{"formula": "RbVO3", "sg": "Pbcm", "case": "(010) surface, 22.6 Å film", "xc": "DFT-r2SCAN", "mean NN distance [Å]": 1.931, "slab thickness between the outermost nuclei [Å]": 22.01, "minimum interatomic distance [Å]": 1.632}
{"formula": "monoclinic VP4", "sg": "C2/m, #12", "case": "(001) face, 9.8 Å thick film", "xc": "DFT-r2SCAN", "mean NN distance [Å]": 2.177, "slab thickness between the outermost nuclei [Å]": 8.285, "minimum interatomic distance [Å]": 2.074}
{"formula": "monoclinic AlCu3Ag2", "sg": "P2/m, #10", "case": "(110) face, 9.4 Å thick film", "xc": "DFT-r2SCAN", "mean NN distance [Å]": 2.543, "slab thickness between the outermost nuclei [Å]": 8.413, "minimum interatomic distance [Å]": 2.465}
{"formula": "trigonal Mo2W3Nb4", "sg": "P-3m1, #164", "case": "(10-10) face, 15.6 Å thick film", "xc": "DFT-r2SCAN", "mean NN distance [Å]": 2.685, "slab thickness between the outermost nuclei [Å]": 14.18, "minimum interatomic distance [Å]": 2.514}
{"formula": "rhombohedral B4PAs2Sb", "sg": "R3m, #160", "case": "(11-20) face, 6.8 Å thick film", "xc": "DFT-r2SCAN", "mean NN distance [Å]": 2.014, "slab thickness between the outermost nuclei [Å]": 6.162, "minimum interatomic distance [Å]": 1.908}
{"formula": "Ni2PdFe2Mn", "case": "thin film exposing the (110) face, thickness ~7 Å, Pt replacing the outermost Mn atoms", "xc": "DFT-PBEsol", "mean NN distance [Å]": 2.437, "vertical height h between the lowest and highest atoms [Å]": 5.890, "distance from a substituted site to the nearest host atom in the film [Å]": 2.539}
{"formula": "cubic PdSe2", "sg": "Pa-3, #205", "case": "(001) face, 9.3 Å thick film", "xc": "DFT-r2SCAN", "mean NN distance [Å]": 2.452, "slab thickness between the outermost nuclei [Å]": 7.969, "minimum interatomic distance [Å]": 2.381}
{"formula": "rhombohedral Zn4Sc2MgCa", "sg": "R-3m, #166", "case": "(10-10) face, 6.8 Å thick film", "xc": "DFT-r2SCAN", "mean NN distance [Å]": 2.786, "slab thickness between the outermost nuclei [Å]": 5.953, "minimum interatomic distance [Å]": 2.597}